According to HSE06, tetragonal Ba6Sn2NBr (I4/m) has a theoretical least direct gap of 0.50 eV.